At the DFT (r2SCAN) level, hexagonal TiN (titanium nitride) in P63/mmc, hexagonal shows a ρ_calc of 5.37 g/cm3, a decomposition energy (negative if stable) of 57 meV/atom, a cohesive energy (E_coh) of 6.62 eV per atom and a Fermi-level density of states of 0.41 per eV per atom. As measured, TiN (NaCl type, Fm-3m) has a density of 5.44 g/cm³. As measured, TiN (rock-salt, Fm-3m) has a cohesive energy of 6.7 eV per atom.

According to DFT (r2SCAN), orthorhombic ZnSc2Se4 in Pnma, orthorhombic has a ρ_calc of 4.70 g/cm3, a decomposition energy (negative if stable) of 35 meV/atom and a cohesive energy (E_coh) of 4.42 eV per atom.